We ran DFT-r2SCAN on O_i[0] in LaGa2 [Cmmm, orthorhombic] (24-atom supercell at -2.4% (11-20) epitaxial strain) and found that its DOS within ~0.4 eV of EF is 0.428 states/eV per atom.
We ran DFT-PBEsol on Mo6AlSi [Pm-3, cubic] and found that its DOS within ~0.4 eV of EF is 0.480 states/eV per atom.
When Au_Pt in CoPtSi2 [Pmc21, orthorhombic] (doped with 25% gold) is calculated with DFT (LDA), the DOS within ~0.4 eV of EF is 0.266 states/eV per atom.
We ran GFN1-xTB (tight binding) on V_S[0] (site 1 of 4) in NbW2SnS8 [P-6m2, hexagonal] (periodic cell with 36 atoms) (remark: doubtful: it relaxed to a cell whose proportions differ from the given one's by over 8%) and found that its DOS within ~0.4 eV of EF is 0.313 states/eV per atom.
We ran DFT-PBE on Cs2RbAgF6 [Fm-3m] (remark: doubtful: the average over energy may be far from the value at the Fermi level itself, and can even change the other way) and found that its DOS within ~0.4 eV of EF is 0.549 states/eV per atom.
When sulphur [Pm-3m, cubic] is calculated with PBEsol+D3(BJ), the DOS within ~0.4 eV of EF is 0.437 states/eV per atom.
We ran WC on L12 yttrium trialuminide and found that its DOS within ~0.4 eV of EF is 0.310 states/eV per atom.
When Ag substituting for Cu (site 1 of 5) in NiCu9 [P-6m2] (11.1% Ag) is calculated with revTPSS, the DOS within ~0.4 eV of EF is 0.464 states/eV per atom, the total magnetic moment per cell is 0.000 μ_B and the largest atomic spin magnetic moment is 0.000 μ_B.
When S_N (site 2 of 5) in ordered Ta0.6Nb0.4N [Amm2, orthorhombic] (doped with 10% sulfur) is calculated with DFT-r2SCAN, the DOS within ~0.4 eV of EF is 0.132 states/eV per atom.
We ran DFT-PBE on Ti2Fe4SnC [P4/mmm] and found that its DOS within ~0.4 eV of EF is 0.506 states/eV per atom.
When PdGa5 [I4/mcm, tetragonal] is calculated with DFT-PBEsol (remark: doubtful), the DOS within ~0.4 eV of EF is 0.241 states/eV per atom.
When Hf_Nb in Ta2NbCN2 [P1, triclinic] (on 1 of 6 sublattice sites) is calculated with DFT-PBE, the DOS within ~0.4 eV of EF is 0.265 states/eV per atom.